Simulation summary

compound, system, functional, remark, result
elementary step SiH2Cl2* → SiHCl2* + H* on the Si termination of NiSi2(111) at 15.6 nm⁻² Ni precoverage, lateral cell area: 1.15 nm², rev-vdW-DF2, -, "Si–H distance in the transition state, breaking bond 2.45 Å; magnitude of the imaginary frequency at the transition state in the rigid-slab approximation 174 cm-1; net Bader charge of the adsorbate at the transition state -0.22 e; ΔE_ZPE‡ for the forward reaction -0.04 eV"
the reaction SiH2Cl2* → SiHCl2* + H* on Si-terminated TaSi2(10-12) precovered with 9.2 Cl per nm², 1.53 nm² cell, rev-vdW-DF2, "the layer has a lower arrangement that the search missed; the barrier may be too high, as the path starts above the reactants' lowest state; the surface itself rearranges; counts from the reactant's rearranged layer; the top may be too high, as its layer is in a higher form than the reactant's; may include a further rebuilding of the surface; the layer is metastable", "Si–H distance in the transition state, breaking bond 1.85 Å; magnitude of the imaginary frequency at the transition state in the rigid-slab approximation 829 cm-1; net Bader charge of the adsorbate at the transition state -0.24 e; ΔE_ZPE‡ for the forward reaction -0.09 eV"
surface reaction SiH3Cl* → SiH2Cl* + H* on the silicon-terminated (111) face of C54-phase TiSi2 at an initial C6H6 coverage of 1.7 per nm², lateral cell area: 1.82 nm², rev-vdW-DF2, -, "Si–H distance in the transition state, breaking bond 2.22 Å; magnitude of the imaginary frequency at the transition state in the rigid-slab approximation 219 cm-1; net Bader charge of the adsorbate at the transition state -0.91 e; ΔE_ZPE‡ for the forward reaction -0.04 eV"
SiH4(ad) → SiH3(ad) + H(ad) on Co/Si-terminated CoSi(100) precovered with PF3 at 4.3 × 10¹⁴ cm⁻², lateral cell area: 1.17 nm², rev-vdW-DF2, -, "Si–H distance in the transition state, breaking bond 2.23 Å; magnitude of the imaginary frequency at the transition state in the rigid-slab approximation 378 cm-1; net Bader charge of the adsorbate at the transition state 0.03 e; ΔE_ZPE‡ for the forward reaction -0.06 eV"
the reaction SiHI2* → SiI2* + H* on Si/Ti-terminated Ti5Si3(0001), -, rev-vdW-DF2, the program warned about an electronic state, "Si–H distance in the transition state, breaking bond 2.11 Å; magnitude of the imaginary frequency at the transition state in the rigid-slab approximation 535 cm-1; net Bader charge of the adsorbate at the transition state -1.13 e; ΔE_ZPE‡ for the forward reaction -0.04 eV"
the reaction SiH2F* → SiHF* + H* on Si-terminated HfSi(210) (axes b < c < a), -, rev-vdW-DF2, -, "Si–H distance in the transition state, breaking bond 2.04 Å; magnitude of the imaginary frequency at the transition state in the rigid-slab approximation 714 cm-1; net Bader charge of the adsorbate at the transition state -0.72 e; ΔE_ZPE‡ for the forward reaction -0.09 eV"
surface reaction SiHCl3* → SiCl3* + H* on silicon-terminated tetragonal WSi2(112) precovered with 9.6 CO/nm², lateral cell area: 1.24 nm², rev-vdW-DF2, "the layer has a lower arrangement that the search missed; the barrier may be far too high, as the path may not begin at the reactant's lowest pose; the saddle has no imaginary mode on a rigid slab; a structure isn't fully relaxed; the surface itself rearranges; counts from the reactant's rearranged layer; the top may be too high, as its layer is in a higher form than the reactant's; the search may have missed a lower arrangement of the layer; may include a further rebuilding of the surface; the layer is metastable; the saddle is mainly another motion than the bond's breaking", "Si–H distance in the transition state, breaking bond 2.68 Å; net Bader charge of the adsorbate at the transition state -0.58 e; ΔE_ZPE‡ for the forward reaction -0.04 eV"
reaction SiH2I2* → SiHI2* + H* on Si-terminated MnP-type RhSi(011) (axes b < a < c) precovered with 4.4 PF3 per nm², lateral cell area: 1.58 nm², rev-vdW-DF2, -, "Si–H distance in the transition state, breaking bond 1.65 Å; magnitude of the imaginary frequency at the transition state in the rigid-slab approximation 70 cm-1; net Bader charge of the adsorbate at the transition state 0.11 e; ΔE_ZPE‡ for the forward reaction -0.04 eV"
surface reaction SiH2Cl2(ads) → SiHCl2(ads) + H(ads) on ScSi(010) with mixed Sc/Si termination (c < a < b), -, rev-vdW-DF2, a much lower path may exist; it probably has a faster way to split; DFT didn't follow the whole path; a reactant or product has no intact minimum, "Si–H distance in the transition state, breaking bond 1.49 Å; magnitude of the imaginary frequency at the transition state in the rigid-slab approximation 159 cm-1; net Bader charge of the adsorbate at the transition state -0.39 e; ΔE_ZPE‡ for the forward reaction -0.01 eV"
reaction SiH3CH3* → SiH2CH3* + H* on Si-terminated CoSi2(111) precovered with 2.7 Me-amd per nm², "1.49 nm² cell, Me-amd: N,N'-dimethylacetamidinate", rev-vdW-DF2, "the layer has a lower arrangement that the search missed; counts from the reactant's rearranged layer; the top may be too high, as its layer is in a higher form than the reactant's", "Si–H distance in the transition state, breaking bond 1.68 Å; magnitude of the imaginary frequency at the transition state in the rigid-slab approximation 248 cm-1; net Bader charge of the adsorbate at the transition state -0.37 e; ΔE_ZPE‡ for the forward reaction -0.04 eV"
reaction SiHOCH3* → SiOCH3* + H* on Si-terminated ZrSi2(021) (axes c < a < b), -, rev-vdW-DF2, "the barrier may be too low, as DFT didn't follow the whole path", "Si–H distance in the transition state, breaking bond 2.08 Å; magnitude of the imaginary frequency at the transition state in the rigid-slab approximation 682 cm-1; net Bader charge of the adsorbate at the transition state -0.49 e; ΔE_ZPE‡ for the forward reaction -0.09 eV"
"NbSi2(10-12) surface reaction Si2H6* → SiH3SiH2* + H* (Si-terminated slab, 13.7 at./nm² of preadsorbed Si)", lateral cell area: 1.53 nm², rev-vdW-DF2, the layer has a lower arrangement that the search missed, "Si–H distance in the transition state, breaking bond 1.78 Å; magnitude of the imaginary frequency at the transition state in the rigid-slab approximation 96 cm-1; net Bader charge of the adsorbate at the transition state -0.25 e; ΔE_ZPE‡ for the forward reaction -0.06 eV"
"SiH3N(CH3)2* → SiH2N(CH3)2* + H* on a RuSi(110) slab (CsCl type, Ru/Si-terminated) with a preadsorbed F coverage of 12.3 nm⁻²", lateral cell area: 0.97 nm², rev-vdW-DF2, the layer has a lower arrangement that the search missed; the surface itself rearranges; counts from the reactant's rearranged layer; may include a further rebuilding of the surface, "Si–H distance in the transition state, breaking bond 2.91 Å; magnitude of the imaginary frequency at the transition state in the rigid-slab approximation 545 cm-1; net Bader charge of the adsorbate at the transition state 0.32 e; ΔE_ZPE‡ for the forward reaction -0.05 eV"